First-principles data

Mg3Ta2O8 [C2/c]
functional: r²SCAN
density ρ: 5.84 g/cm^3
energy relative to the most stable decomposition products: 57 meV/atom
crystal binding energy relative to isolated atoms: 6.42 eV/atom

Mg₆Pt₅Zn [P2/m]
functional: r²SCAN
density ρ: 10.44 g/cm^3
energy relative to the most stable decomposition products: 25 meV/atom
crystal binding energy relative to isolated atoms: 4.14 eV/atom
density of states at the Fermi level: 0.27 per eV per atom